When cubic Mg6B14O25(PO4)Cl (F23, no. 196) is calculated with r2SCAN meta-GGA, the volume is 9 Å³ per atom.
When hexagonal BaHgSe (barium mercury selenide) (P6_3/mmc, no. 194) is calculated with HSE06 hybrid DFT, the theoretical least direct gap is 0.70 eV and the theoretical band gap with spin-orbit coupling is 0.54 eV.
When the (11-2) surface of Mg7HgCd16Zn8O32 (C2/m) is calculated with r2SCAN meta-GGA, the surface energy is 1.0 J/m².
When monoclinic Cs2GeTe2S (C2/m, no. 12) is calculated with r2SCAN meta-GGA, the formation energy is -0.9 eV per atom.
When monoclinic K2SrCu2Ge2Se6 (C2, no. 5) is calculated with r2SCAN+rVV10, the magnetic moment is 0.0 μB per atom.
We ran an optimally tuned hybrid (PBE-based, with a spin-orbit correction) on triclinic ordered As4Se0.5S2.5 (P1, no. 1) and found that its theoretical excess of the least direct gap over the band gap, by the optimally tuned hybrid is 0.16 eV.
We ran r2SCAN+rVV10 on hexagonal NaSrP (sodium strontium phosphide) (P-62m, no. 189) and found that its shear modulus is 32 GPa and its Young's modulus is 78 GPa.
We ran r2SCAN+rVV10 on the (010) face of orthorhombic intermetallic ThNi3 (Cmcm, no. 63) (nonmagnetic calculation) and found that its work function is 2.9 eV.
We ran r2SCAN meta-GGA on the (10-1) face of monoclinic Ba2Ca3Si2N6 (C2/m, no. 12) (remark: perhaps lowered by a distortion) and found that its surface energy is 0.8 J/m².
We ran r2SCAN+U on triclinic Ba6VMo5O24 (barium vanadium molybdenum oxide) (P-1, no. 2) (remark: the magnetic order is undecided) and found that its magnetic moment is 0.0 μB per atom.
We ran r2SCAN meta-GGA on orthorhombic intermetallic NbCoAl (Pnma, no. 62) and found that its magnetic moment is 0.5 μB per atom.
We ran r2SCAN meta-GGA on the (10-11) surface of Zr2W3Re (R-3m) and found that its surface energy is 3.2 J/m².
When tetragonal LaMgNF2 (P4/mmm, no. 123) is calculated with r2SCAN meta-GGA, the bulk modulus is 119 GPa.
We ran r2SCAN meta-GGA on triclinic Sr7CuPd8F48 (strontium copper palladium fluoride) (P1, no. 1) and found that its volume is 14 Å³ per atom.
When half-Heusler TiCoSb (F-43m, no. 216) (ion: H, by: interstitial, charge: 1, directions: 1) is calculated with r2SCAN (on a learned potential's structures, which DFT didn't relax again where its forces were small, with any size correction from that potential's own relaxations), the migration barrier for interstitial H⁺ along the easiest path is 1.07 eV.
We ran r2SCAN meta-GGA on tetragonal RbMnCoAs2 (rubidium manganese cobalt arsenide) (I-4m2, no. 119) and found that its density is 5.11 g/cm³, its energy above competing phases is 19 meV/atom, its cohesive energy is 3.36 eV/atom and its states at Fermi level is 0.28 per eV per atom.